Calculated properties

## interstitial hydrogen in amorphous indium gallium zinc oxide (In:Ga:Zn = 2:1:1), 171-atom model no. 2, E$_F$ = E$_{CBM}$, chemical potential from ½H$_2$
DD-PBE0 results
remark: a learned potential made the glass; the activation energy is too high, to judge by measurements
E$_{form}$,min + E$_{mig}$ (long-range), charge +1: 0.49 eV

## aqueous [Hf(C2O4)(H2O)6]²⁺, square antiprismatic, singlet, ligand bound by 2 carboxyl O; ligand, in any protonation state: oxalate
B3LYP-D4/C-PCM with no outer waters results
shortest hafnium–carboxyl oxygen bond length: 2.118 Å
longest bond distance between Hf and a carboxyl O of the ligand: 2.138 Å
length of the shortest Hf–OH₂ bond: 2.223 Å
d$_{max}$(Hf–OH2): 2.282 Å

## amorphous SiO$_2$ bearing 4.1 OH groups per square nanometer, Hf atom (bonded to 4 Cl, and to 2 O of the surface) of intact adsorbed HfCl4, adsorption density 0.69 nm⁻²
PBEsol ΔSCF on r²SCAN+rVV10 geometries results
remark: not checked against measurements; one small patch, and a learned potential made the glass; the surface is metastable, as it has a lower form; less sure for a transition metal in a compound
E$_B$(Hf 4f7/2) − E$_B$(Hf 4f7/2 of Hf bonded to 4 Cl in gas-phase HfCl$_4$): -1.35 eV

## cubic NiAl intermetallic (Pm$\bar{3}$m), iron diffusing by the vacancy mechanism, substitutional on the Al site, paired with V_Al
optB86b-vdW on r²SCAN geometries results
remark: not checked against measurements
impurity–vacancy binding energy (positive if attractive): 0.01 eV

## Gd-doped antipolar orthorhombic Pbca Hf$_{0.5}$Zr$_{0.5}$O$_2$ with 6.25% Gd on the cation sites and 1.56% charge-compensating O vacancies on the O sites, polar-phase (111) in-plane lattice, ε$_∥$ = +2%, this phase in its lowest-energy epitaxial orientation, single quasirandom Hf$_{15}$Zr$_{15}$Gd$_2$O$_{63}$ supercell
DFT (LDA) results
remark: not checked against measurements
energy relative to the polar orthorhombic Pca2_1 film: -10.1 meV per formula unit

## aqueous cleavage of the Ti-N bond of Ti(NH2)3-NHTi(NH2)3 (a cluster model of a nitrogen-rich nitride of Ti) by HF with H3O⁺, 3 extra explicit H2O, [preassociated etchant] = 1 M, via initial coordination of the entering group to the metal
PBE0-D3(BJ)/SMD//B3LYP-D4 results
remark: this method missed its lab check; the vibrations don't confirm a saddle; includes the metal's uptake of water; the metal may hold too few waters; forms with a further bridge, which can be much lower, were left out
ΔG(separated reactants → Ti-N cleavage TS3) at 25 °C: -427.7 kJ mol⁻¹

## a-ScSi, from a melt-quench simulation
r²SCAN on PBEsol geometries results
remark: a learned potential made the glass
DOS at the Fermi level: 0.58 states/(eV atom)
energy above the Cmcm crystal: 0.280 eV/atom

## α-Al$_2$O$_3$ (R$\bar{3}$c), hydrogen-chlorine pair (H$_{i}$–Cl$_{O}$), charge +1, spin 1/2, about C1 symmetry, nucleus: O with 4 Al at 1.84 to 1.98 Å and 1 H at 2.01 Å, 2.01 Å from the atom with the most spin
PBEsol on HSE06 geometries results
remark: this charge is never the stable one
¹⁷O A$_{iso}$: -32.7 MHz
anisotropic ¹⁷O hyperfine coupling constant b (A∥ = a + 2b): -9.21 MHz
¹⁷O quadrupole coupling constant: 1.90 MHz
net spin within the atom's Voronoi cell: 0.053 electrons

## free pair of neutral gallium and barium atoms, lowest electronic state found, head-on collision, vs. center-of-mass energy
scalar-relativistic LDA results
remark: not checked against measurements
minimum internuclear distance at a collision energy of 1000 eV: 0.657 Å
minimum internuclear distance at a collision energy of 3000 eV: 0.4666 Å

## polar orthorhombic (Pca21) Hf0.5Zr0.5O2 with Mn on 6.25% of the cation sites and compensating vacancies on 3.12% of the O sites, stress-free, one quasi-random Hf15Zr15Mn2O62 cell, lowest unconstrained path found for polarization reversal in 32 formula units
r²SCAN+rVV10 results
remark: not checked against measurements
polarization reversal barrier: 32.8 meV per formula unit

## tetragonal MoSi$_2$ (molybdenum silicide) (I4/mmm), Ge on Mo's site at the stacking fault on (110), fault vector 1/4[1$\bar{1}$1]
RPBE on r²SCAN geometries results
remark: not checked against measurements
E$_{seg}$ at the site nearest the fault plane, negative for binding: -0.118 eV
E$_{seg}$ at the most stable site near the fault, negative for binding: -0.280 eV

## CH$_2$ on the Si/Ti-terminated C54 TiSi$_2$(131) surface (a < b < c setting)
RPBE//rev-vdW-DF2 results
remark: the same calculation in rev-vdW-DF2 missed its lab check
formation energy w.r.t. CH$_4$(g) + H$_2$(g): 0.86 eV

## Si$_3$H$_8$(a) + F(a) → SiH$_3$SiH$_2$SiH$_2$(a) + HF(a) step at the silicon-terminated (011) plane of IrSi (indexed with b < a < c)
harmonic transition-state theory on RPBE//rev-vdW-DF2 results
lg(k$_f$/s⁻¹) at 200 °C, site-normalised, unit coverages: -4.1
lg(k$_f$/s⁻¹) at 300 °C, site-normalised, unit coverages: -1.2
lg(k$_f$/s⁻¹) at 400 °C, site-normalised, unit coverages: 0.8

## cubic diamond (C), antimony at a substitutional site (SbC), charge state +1, free-carrier scattering neglected
r²SCAN + T-matrix and Boltzmann transport results
remark: this method missed its lab check on dopants that give free carriers
phonon thermal conductivity at 300 K and a defect density of 1 × 10¹⁷ cm⁻³: 2310 W/(m·K)
lattice thermal conductivity at 300 K for a defect concentration of 1 × 10¹⁸ cm⁻³: 2120 W/(m·K)
lattice heat conductivity for 1 × 10¹⁹ defects per cubic centimeter at 300 K: 1420 W/(m·K)
lattice thermal conductivity at 300 K for a defect concentration of 1 × 10²⁰ cm⁻³: 457 W/(m·K)

## rutile GeO2 (P42/mnm), As on Ge's site next to a vacancy of O, charge +1, atom: As with 5 O at 1.90 to 2.03 Å, part of the defect
HSE06 ΔSCF on r²SCAN geometries results
remark: such values missed their lab check
ΔE$_B$(As 3d) relative to As_Ge (q = +1): -1.42 eV

## rhombohedral ZnInGaO$_4$ (zinc indium gallium oxide) (R3m), yttrium substitutional on zinc (YZn), ordered approximant, +1 charged defect, excl. free-carrier scattering, directional avg.
HSE06 (partly with r²SCAN force constants) + T-matrix and Boltzmann transport results
remark: the same calculation in r2SCAN missed its lab check on dopants that give free carriers; the defect's scattering is probably a little low; the real, disordered material conducts heat much less well
phonon thermal conductivity at 300 K and a defect density of 1 × 10¹⁷ cm⁻³: 25.4 W/(m·K)
lattice thermal conductivity at 300 K for a defect concentration of 1 × 10¹⁸ cm⁻³: 25.3 W/(m·K)
lattice heat conductivity for 1 × 10¹⁹ defects per cubic centimeter at 300 K: 24.7 W/(m·K)
lattice thermal conductivity at 300 K for a defect concentration of 1 × 10²⁰ cm⁻³: 21.2 W/(m·K)
κ$_{lat}$(300 K) at a defect concentration of 1×10²¹ cm⁻³: 12.9 W/(m·K)